{"formula": "TaNb2Mo3", "sg": "P4/mmm", "case": "(101) surface, 6.1 Å film", "xc": "r2SCAN+SOC", "work function [eV]": 3.73}
{"formula": "tetragonal RuO2", "sg": "P4_2/mnm", "case": "bromine dopant on an oxygen site, 1 out of 16", "xc": "BEEF-vdW", "remark": "doubtful: it includes the strain energy of another functional's geometry", "substitution energy [eV]": 3.70}